Calculated properties

Crystal & System & Method & Remark & E_sol (ref. bulk Sb) [eV] \\
\hline
interstitially incorporated Sb in amorphous TiSi & relaxed from the largest voids, mean over sites & RPBE on r²SCAN geometries & not checked against measurements; a learned potential made the glass & 1.14 \\